DFT results

[PBEsol, quasi-harmonic to first order] TmZn2 [Imma]: α_L (directional mean, 300 K, PBEsol) = 15.0 ppm/K, linear thermal expansivity α averaged from 300 K to 1000 K using the PBEsol functional = 15.4 ppm/K, thermodynamic Gruneisen parameter γ_th from PBEsol at room temperature = 1.62, PBEsol thermal pressure coefficient at room temperature = 3.56 MPa/K
[PBEsol, quasi-harmonic to first order] SrTa2S4 [Imm2]: α_L (directional mean, 300 K, PBEsol) = 7.2 ppm/K, linear thermal expansivity α averaged from 300 K to 1000 K using the PBEsol functional = 7.8 ppm/K, thermodynamic Gruneisen parameter γ_th from PBEsol at room temperature = 1.02
[PBEsol, quasi-harmonic to first order] CaPdHg2In2 [Pmma]: α_L (directional mean, 300 K, PBEsol) = 22.6 ppm/K, thermodynamic Gruneisen parameter γ_th from PBEsol at room temperature = 2.21, PBEsol thermal pressure coefficient at room temperature = 4.03 MPa/K
[PBEsol, quasi-harmonic to first order] Li3Tl7 [P63mc]: α_L (directional mean, 300 K, PBEsol) = 33.8 ppm/K, thermodynamic Gruneisen parameter γ_th from PBEsol at room temperature = 1.85, PBEsol thermal pressure coefficient at room temperature = 3.07 MPa/K
[PBEsol, quasi-harmonic to first order] RuRh3As12 [R-3]: α_L (directional mean, 300 K, PBEsol) = 6.9 ppm/K, linear thermal expansivity α averaged from 300 K to 1000 K using the PBEsol functional = 7.5 ppm/K, thermodynamic Gruneisen parameter γ_th from PBEsol at room temperature = 1.32, PBEsol thermal pressure coefficient at room temperature = 2.70 MPa/K
[PBEsol, quasi-harmonic to first order] SrCdBiH [P-3m1]: α_L (directional mean, 300 K, PBEsol) = 21.0 ppm/K, thermodynamic Gruneisen parameter γ_th from PBEsol at room temperature = 1.54, PBEsol thermal pressure coefficient at room temperature = 2.18 MPa/K
[PBEsol, quasi-harmonic to first order] Ho2CBi [P63/mmc]: α_L (directional mean, 300 K, PBEsol) = 13.8 ppm/K, linear thermal expansivity α averaged from 300 K to 1000 K using the PBEsol functional = 14.4 ppm/K, thermodynamic Gruneisen parameter γ_th from PBEsol at room temperature = 2.04, PBEsol thermal pressure coefficient at room temperature = 3.59 MPa/K
[PBEsol, quasi-harmonic to first order] Hf2BN [R-3m]: α_L (directional mean, 300 K, PBEsol) = 5.6 ppm/K, linear thermal expansivity α averaged from 300 K to 1000 K using the PBEsol functional = 6.7 ppm/K, thermodynamic Gruneisen parameter γ_th from PBEsol at room temperature = 1.47
[PBEsol, quasi-harmonic to first order] La3Th [Pm-3m]: α_L (directional mean, 300 K, PBEsol) = 8.9 ppm/K, linear thermal expansivity α averaged from 300 K to 1000 K using the PBEsol functional = 9.7 ppm/K, thermodynamic Gruneisen parameter γ_th from PBEsol at room temperature = 0.68, PBEsol thermal pressure coefficient at room temperature = 0.90 MPa/K
[PBEsol, quasi-harmonic to first order] Y3ZrC2H4 [P-3m1]: α_L (directional mean, 300 K, PBEsol) = 10.2 ppm/K, linear thermal expansivity α averaged from 300 K to 1000 K using the PBEsol functional = 13.2 ppm/K, thermodynamic Gruneisen parameter γ_th from PBEsol at room temperature = 1.68
[PBEsol, quasi-harmonic to first order] Al9Si [P4/m]: α_L (directional mean, 300 K, PBEsol) = 22.9 ppm/K, thermodynamic Gruneisen parameter γ_th from PBEsol at room temperature = 2.28, PBEsol thermal pressure coefficient at room temperature = 5.47 MPa/K
[PBEsol, quasi-harmonic to first order] Ti3Mo2Ga3H [P63/mcm]: α_L (directional mean, 300 K, PBEsol) = 11.7 ppm/K, linear thermal expansivity α averaged from 300 K to 1000 K using the PBEsol functional = 12.8 ppm/K, thermodynamic Gruneisen parameter γ_th from PBEsol at room temperature = 2.17, PBEsol thermal pressure coefficient at room temperature = 5.81 MPa/K
[PBEsol, quasi-harmonic to first order] NbBeB [I41md]: α_L (directional mean, 300 K, PBEsol) = 5.4 ppm/K, linear thermal expansivity α averaged from 300 K to 1000 K using the PBEsol functional = 7.1 ppm/K, thermodynamic Gruneisen parameter γ_th from PBEsol at room temperature = 1.40
[PBEsol, quasi-harmonic to first order] TmTl3 [Pm-3m]: α_L (directional mean, 300 K, PBEsol) = 21.6 ppm/K, thermodynamic Gruneisen parameter γ_th from PBEsol at room temperature = 2.22
[PBEsol, quasi-harmonic to first order] KSmO2 [R-3m]: α_L (directional mean, 300 K, PBEsol) = 14.2 ppm/K, linear thermal expansivity α averaged from 300 K to 1000 K using the PBEsol functional = 15.2 ppm/K, thermodynamic Gruneisen parameter γ_th from PBEsol at room temperature = 1.51
[PBEsol, quasi-harmonic to first order] LuAu2Si2 [I4/mmm]: α_L (directional mean, 300 K, PBEsol) = 14.8 ppm/K, linear thermal expansivity α averaged from 300 K to 1000 K using the PBEsol functional = 15.4 ppm/K, thermodynamic Gruneisen parameter γ_th from PBEsol at room temperature = 2.58
[PBEsol, quasi-harmonic to first order] Ca3Au3PbAs2 [P-62m]: α_L (directional mean, 300 K, PBEsol) = 18.8 ppm/K, thermodynamic Gruneisen parameter γ_th from PBEsol at room temperature = 2.14
[PBEsol, quasi-harmonic to first order] YBe4Al4P8 [P-3m1]: α_L (directional mean, 300 K, PBEsol) = 4.8 ppm/K, linear thermal expansivity α averaged from 300 K to 1000 K using the PBEsol functional = 6.4 ppm/K, thermodynamic Gruneisen parameter γ_th from PBEsol at room temperature = 0.65, PBEsol thermal pressure coefficient at room temperature = 1.24 MPa/K
[PBEsol, quasi-harmonic to first order] SrAu4In2 [I4/mmm]: α_L (directional mean, 300 K, PBEsol) = 24.6 ppm/K, thermodynamic Gruneisen parameter γ_th from PBEsol at room temperature = 3.30, PBEsol thermal pressure coefficient at room temperature = 6.47 MPa/K
[PBEsol, quasi-harmonic to first order] Be2SiC2 [P42/nmc]: α_L (directional mean, 300 K, PBEsol) = 6.5 ppm/K, linear thermal expansivity α averaged from 300 K to 1000 K using the PBEsol functional = 9.6 ppm/K, thermodynamic Gruneisen parameter γ_th from PBEsol at room temperature = 1.35, PBEsol thermal pressure coefficient at room temperature = 3.73 MPa/K
[PBEsol, quasi-harmonic to first order] BaTaNbO6 [P-3]: α_L (directional mean, 300 K, PBEsol) = 5.7 ppm/K, linear thermal expansivity α averaged from 300 K to 1000 K using the PBEsol functional = 6.7 ppm/K, thermodynamic Gruneisen parameter γ_th from PBEsol at room temperature = 0.66, PBEsol thermal pressure coefficient at room temperature = 1.36 MPa/K
[PBEsol, quasi-harmonic to first order] Al2BC [R-3m]: α_L (directional mean, 300 K, PBEsol) = 12.9 ppm/K, linear thermal expansivity α averaged from 300 K to 1000 K using the PBEsol functional = 15.1 ppm/K, thermodynamic Gruneisen parameter γ_th from PBEsol at room temperature = 2.19
[PBEsol, quasi-harmonic to first order] PrThB4C4 [P4/m]: α_L (directional mean, 300 K, PBEsol) = 5.0 ppm/K, linear thermal expansivity α averaged from 300 K to 1000 K using the PBEsol functional = 6.4 ppm/K, thermodynamic Gruneisen parameter γ_th from PBEsol at room temperature = 1.18
[PBEsol, quasi-harmonic to first order] YRu2P2 [I4/mmm]: α_L (directional mean, 300 K, PBEsol) = 8.7 ppm/K, linear thermal expansivity α averaged from 300 K to 1000 K using the PBEsol functional = 9.4 ppm/K, thermodynamic Gruneisen parameter γ_th from PBEsol at room temperature = 1.88, PBEsol thermal pressure coefficient at room temperature = 4.57 MPa/K